* GaB$_{2}$P$_{3}$ [P3m1]: r²SCAN formation energy -0.26 eV/atom
* LaAgF$_{4}$ [P4/mmm]: SCAN (remark: doubtful: it includes the strain energy of another functional's geometry) formation energy -3.31 eV/atom
* Hg$_{3}$STe$_{2}$ [Cc]: PET-MAD-S 1.6 (machine-learned potential) formation energy -0.20 eV/atom
* TaCo3Zn2 [P4/mmm]: r²SCAN (remark: doubtful) formation energy -0.03 eV/atom
* Ra$_{4}$As$_{3}$PH$_{4}$ [R3m]: GGA-PBEsol formation energy -0.65 eV/atom
* Cd$_{3}$HgSb$_{4}$AsP$_{3}$ [Cm]: rSCAN (remark: doubtful: it includes the strain energy of another functional's geometry) formation energy 0.16 eV/atom
* NbNi$_{2}$Zn$_{3}$ [P4/mmm]: AM05 formation energy -0.19 eV/atom
* ZrTiRu [I4mm]: LDA (remark: doubtful: it includes the strain energy of another functional's geometry) formation energy -0.44 eV/atom
* Ge$_{2}$Si$_{3}$ [R-3m]: r²SCAN formation energy 0.01 eV/atom
* ScInAl2N4 [P-4m2]: vdW-DF-cx formation energy -1.31 eV/atom
* In$_{2}$GaAlSbP$_{3}$ [Pm]: LDA (remark: doubtful: it includes the strain energy of another functional's geometry) formation energy -0.26 eV/atom
* Ca$_{2}$Sb$_{2}$O$_{7}$ [C2/m]: SevenNet-0 (machine-learned potential) formation energy -2.06 eV/atom
* Mg$_{2}$HgZn$_{3}$Te$_{6}$ [P3m1]: SevenNet-l3i5 (machine-learned potential) formation energy -0.55 eV/atom
* Cd$_{4}$ZnSTe$_{4}$ [Cm]: MACE-MPA-0 (machine-learned potential) formation energy -0.51 eV/atom
* TaNb$_{3}$Cr$_{8}$ [P-4m2]: PET-OMat-S (machine-learned potential) formation energy -0.07 eV/atom
* Ca$_{2}$Pt$_{2}$Cd [Immm]: GGA-PBEsol formation energy -0.79 eV/atom
* InBNAs [R3m]: HSE06 (remark: doubtful: it includes the strain energy of another functional's geometry) formation energy 0.26 eV/atom
* Mo$_{2}$RuNi [I4/mmm]: MACE-MPA-0 (machine-learned potential) formation energy -0.01 eV/atom
* ReSSe [F-43m]: vdW-DF3-opt1 formation energy -0.58 eV/atom
* HgSc2Se4 [P-42m]: r²SCAN formation energy -1.26 eV/atom
* Au3BiS4 [I-42m]: PBEsol+D3 (remark: doubtful: it includes the strain energy of another functional's geometry) formation energy 0.04 eV/atom
* cubic Laves phase ZrCr$_{2}$: mBEEF formation energy 0.21 eV/atom
* LaRh$_{2}$B$_{2}$P [I4/mmm]: r²SCAN formation energy -0.73 eV/atom
* Lu$_{2}$AsO$_{2}$ [I4/mmm]: GGA-PBEsol formation energy -2.68 eV/atom
* Ba$_{3}$GeN [Pm-3m]: r²SCAN formation energy -0.54 eV/atom
* La2AgPt5Al4 [Cmmm]: r²SCAN formation energy -1.03 eV/atom
* BaFeZnF$_{6}$ [P312]: HSE06 formation energy -3.05 eV/atom
* Ta2Co2Ir3Rh [Fmmm]: r²SCAN formation energy -0.50 eV/atom
* Zr2AlC [R-3m]: RPA@r2SCAN formation energy -0.73 eV/atom
* Zn3SSe2 [P31m]: r²SCAN formation energy -0.89 eV/atom
* InB$_{3}$N$_{4}$ [P-43m]: GGA-PBEsol formation energy -0.35 eV/atom
* Au$_{3}$VTe$_{4}$ [P-43m]: PET-MAD-S 1.6 (machine-learned potential) formation energy -0.20 eV/atom